Calculated properties

formula & symmetry & case & functional & remark & γ_surf [J/m2] \\
\hline
tetragonal MnTiSc₂Si₂ & P4̄m2, #115 & (001) face, slab thickness = 7.0 Å & PET-OMat-S (machine-learned potential) & - & 0.87 \\
orthorhombic Ti₂Zr₂HfN₅ & Immm, #71 & (010) face, slab thickness = 8.9 Å & PBEsol & - & 1.57 \\
La2Pd6Al & P-3m1 & (10-10) surface, 9.9 Å film & PBEsol & - & 1.44 \\
orthorhombic In₂RhBa & Cmcm, #63 & (001) face, slab thickness = 16.0 Å & rMS-RPBEl & doubtful: it includes the strain energy of another functional's geometry & 0.75 \\
trigonal Pt₂YSrP₂ & P3̄m1, #164 & (112̄0) face, slab thickness = 6.1 Å & HSE06 & doubtful: it includes the strain energy of another functional's geometry & 1.33 \\
trigonal NiPd₂Sc₃ & P3̄m1, #164 & (101̄0) face, slab thickness = 3.9 Å & SG4 & doubtful: it includes the strain energy of another functional's geometry & 1.59 \\
tetragonal BiZr₂O₂ & I4/mmm, #139 & (101) face, slab thickness = 7.1 Å & HSE06 & doubtful: it includes the strain energy of another functional's geometry & 1.04 \\
orthorhombic Y₂S₃ & Pnma, #62 & (010) face, slab thickness = 7.7 Å & LDA & doubtful: it includes the strain energy of another functional's geometry & 1.07 \\
monoclinic Ga₂CdGeO₆ & C2/c, #15 & (001) face, slab thickness = 5.2 Å & PBEsol+D3(BJ) & doubtful: it includes the strain energy of another functional's geometry & 1.19 \\
VIr3 & Pm-3m & (311) surface, 5.7 Å film & r²SCAN & - & 3.45 \\
V9Cu & Cmmm & (010) surface, 4.0 Å film & PBEsol & - & 2.56 \\
L12 SnPt₃ & Pm3̄m, #221 & (311) face, slab thickness = 7.2 Å & vdW-DF2 & doubtful: it includes the strain energy of another functional's geometry & 0.90 \\
tetragonal PdSr₂ & I4/mcm, #140 & (101) face, slab thickness = 7.6 Å & r2SCAN+SOC & doubtful: it includes the strain energy of another functional's geometry & 0.52 \\
orthorhombic MgCa₂AsSb & Cmc2₁, #36 & (100) face, slab thickness = 4.4 Å & MS0 & doubtful: it includes the strain energy of another functional's geometry & 0.71 \\
hexagonal Hf₃O & P6₃22, #182 & (112̄0) face, slab thickness = 8.3 Å & MACE-MPA-0 (machine-learned potential) & - & 2.13 \\
tetragonal Zn₅Zr₄Ca & P4/mmm, #123 & (101) face, slab thickness = 6.6 Å & PBEsol & - & 1.77 \\
ScAsSe & Pnma & (001) surface, 9.0 Å film & PBEsol & - & 0.80 \\
rhombohedral In₄AuNi₂ & R3̄m, #166 & (101̄1) face, slab thickness = 3.6 Å & LDA & doubtful: it includes the strain energy of another functional's geometry & 1.06 \\
orthorhombic PdSr₃Ba₂ & Immm, #71 & (100) face, slab thickness = 6.6 Å & HSE06 & doubtful: it includes the strain energy of another functional's geometry & 0.43 \\
trigonal Al₆CuNiPt₂ & P3m1, #156 & (112̄0) face, slab thickness = 8.3 Å & HSE06 & doubtful: it includes the strain energy of another functional's geometry & 1.54 \\
tetragonal InPt₂U₂ & P4₂/mnm, #136 & (100) face, slab thickness = 3.7 Å & PBEsol & - & 1.78 \\
WMoCrC3 & P3m1 & (11-20) surface, 8.5 Å film & r²SCAN & - & 3.59 \\
CsRbTlSb & Imm2 & (010) surface, 12.4 Å film & r2SCAN+SOC & doubtful: it includes the strain energy of another functional's geometry & 0.22 \\
orthorhombic AlIn₂ & Fddd, #70 & (010) face, slab thickness = 9.7 Å & N12 & doubtful: it includes the strain energy of another functional's geometry & 0.65 \\